DFT results

We ran LAK on r²SCAN geometries on an In atom (neighbours O at 2.05, 2.05, 2.08 and 2.25 Å; nearest metal Ga at 3.03 Å; 1.97 Å from the defect) with the most spin in its sphere at an O vacancy (charge +1; the missing O was bonded to 3 In; nearest metals In at 2.0 Å, In at 2.0 Å, In at 2.4 Å, Ga at 3.2 Å and In at 3.5 Å) in amorphous In-Ga oxide (In:Ga = 1:1) (remark: not checked against measurements; a learned potential made the glass; the isotropic part lacks core polarization; this form is never the stable one in HSE06) and found that its ¹¹⁵In Fermi contact hyperfine coupling is 1949 MHz, its principal value of A(¹¹⁵In) with the smallest magnitude is 1886 MHz, its ¹¹⁵In hyperfine coupling tensor principal component (intermediate in magnitude) is 1889 MHz and its strongest principal hyperfine coupling to the indium-115 nucleus is 2071 MHz. When an O atom (bonded to 1 In and 2 Ga; to 3 Ga without the defect; 3.50 Å from the defect) at an O vacancy (charge 0; the missing O was bonded to 3 Ga; nearest metals Ga at 1.7 Å, Ga at 1.9 Å, Ga at 2.4 Å, Ga at 2.8 Å and Zn at 3.3 Å) in amorphous InGaZnO4 (cooled at 3 K/ps) is calculated with r2SCAN (remark: such values missed their lab check; a learned potential made the glass), the ¹⁷O quadrupole coupling constant (C_Q) is 4.65 MHz and the asymmetry parameter η of the electric field gradient tensor is 0.33.